First-principles data

SiHCl₃(ad) → SiCl₃(ad) + H(ad) on RuSi(110) (CsCl prototype, Ru/Si-terminated) with TMM precoverage 2.1 nm⁻², 0.97 nm² cell, tmm: trimethylenemethane by rev-vdW-DF2 (remark: a lower path may have been missed) -> transition-state Si–H bond length for the bond being broken 1.57 Å, rigid-slab imaginary frequency at the first-order saddle point, given as a positive number 78 cm-1, total net Bader charge of the adsorbed species in the TS geometry -0.10 e, ZPE difference between transition state and initial state -0.03 eV
SiH₄(ads) → SiH₃(ads) + H(ads) on MoSi₂(112) (tetragonal, Si termination, F precoverage 9.7 nm⁻²), 1.24 nm² cell by rev-vdW-DF2 (remark: the barrier may be too high, as the path starts above the reactants' lowest state; the surface itself rearranges; the layer rearranges into a higher form than its reference, and a lower one may exist; may include a further rebuilding of the surface) -> transition-state Si–H bond length for the bond being broken 1.97 Å, rigid-slab imaginary frequency at the first-order saddle point, given as a positive number 312 cm-1, total net Bader charge of the adsorbed species in the TS geometry -0.22 e, ZPE difference between transition state and initial state -0.04 eV